Formula & Space group & System & Functional & Result \\
\hline
(001)-oriented Mg1 O6 Sr2 Te1 surface & C2/m, #12 & terminated by half a layer of Mg, with O beneath & r²SCAN & filled surface states above valence top 0.14 eV; empty surface states below conduction bottom 0.40 eV; tensile surface stress averaged over directions -1.2 N/m \\
(010)-oriented Cr1 F4 Mn1 surface & P21/c, #14 & F-terminated, with F and MnCr beneath & r2SCAN+U & surface energy 0.68 J/m2 \\